Computed values

r2SCAN+rVV10 run on In₂Zr₃Te₆ (space group C2/m) finished: energy of formation = -0.8 eV per atom
r2SCAN run on Hf3TiC4 (space group Pm-3m) finished: energy of formation = -1.0 eV per atom
r2SCAN+U run on BaDy₂NiO₅ (space group Pnma) finished: energy of formation = -3.2 eV per atom
HSE06+D3 run on Ag2Al2Te3S (space group C2) finished: energy of formation = -0.5 eV per atom
r2SCAN run on LiCaPO4 (space group P61) finished: energy of formation = -2.9 eV per atom
r2SCAN run on Nb2GaC MAX phase (space group P63/mmc) finished: energy of formation = -0.6 eV per atom
r2SCAN run on Ba₃MoO₆ (space group P2₁/c) finished: energy of formation = -2.8 eV per atom
r2SCAN run on LaNiO₂(O₂) (space group P2₁/c) finished: energy of formation = -1.9 eV per atom
r2SCAN run on 3R-AgScO₂ finished: energy of formation = -2.5 eV per atom
r2SCAN run on antiperovskite Cr₃AsN finished: energy of formation = -0.4 eV per atom
r2SCAN run on La3Ni2Cu3 (space group P-62m) finished: energy of formation = -0.2 eV per atom
r2SCAN+rVV10 run on CuGaTeS (space group Cc) finished: energy of formation = -0.5 eV per atom
r2SCAN+rVV10 run on NaCa₂IO₆ (space group P2₁/c) finished: energy of formation = -2.0 eV per atom
r2SCAN run on Zr₂Mn₃Ni (space group R3̄m) finished: energy of formation = -0.2 eV per atom
r2SCAN+U run on AgMnAs₂O₇ (space group C2) finished: energy of formation = -1.4 eV per atom
r2SCAN+U run on La5V2O12 (space group C2) finished: energy of formation = -3.4 eV per atom